Simulation summary

| crystal | space group | functional | remark | energy of formation [eV/atom] |
|---|---|---|---|---|
| BiLiO3 | R-3c, No. 167 | DFT (PBE) | doubtful: it includes the strain energy of another functional's geometry | -1.1 |